Computed values

* dissociation of adsorbed Mo(CO)₆ into adsorbed Mo(CO)₅ and CO on the Si-terminated (112) surface of tetragonal MoSi₂ carrying 4.8 CH₃ per nm², lateral cell area: 1.65 nm²: rev-vdW-DF2 (remark: the surface itself rearranges; the layer rearranges into a higher form than its reference, and a lower one may exist) r(Mo···C) of the scissile bond in the transition structure 3.03 Å, magnitude of the TS imaginary frequency with the slab atoms held fixed 124 1/cm, total net Bader charge of the adsorbed species in the TS geometry -2.38 e, ΔE_ZPE‡ for the forward reaction -0.05 eV